* potassium manganese bromide K₂MnBr₅ (Cmcm): a symmetry test for piezoelectricity highest thin-film figure of merit for energy harvesting (e31,f²/ε) 0.0 GPa, hydrostatic piezoelectric charge coefficient 0.0 pC/N, maximum shear-mode piezoelectric charge coefficient 0.0 pC/N, maximum thickness-shear electromechanical coupling coefficient k² 0.0 %